Y2Al3Si2(100) (space group C2/m), 9.9 Å film / PBEsol / work function: 3.71 eV
TaH2 (tantalum dihydride), (111) surface slab, about 10 Å thick, with Cl for the outermost H / vdW-DF3-opt2 / work function: 3.80 eV
ordered FeGe0.5Si0.5(110) (space group P4/mmm), 3.9 Å film / LDA / work function: 4.74 eV
Mg2Sc2Ag3 (space group R-3m), (0001) surface, 21.3 Å film / r2SCAN+SOC / work function: 3.68 eV